{"compound": "an O vacancy near the interface of amorphous Al2O3 on bixbyite In2O3(001)", "system": "5.1 Å into the amorphous Al2O3 from interface 2, total charge 0, reaction: the O vacancy + H2 → 2 H on its cations", "method": "RPBE", "remark": "one path at one site in one model; not checked against measurements", "formation energy of the final state from the neutral site and gas-phase H2 [eV]": -0.54}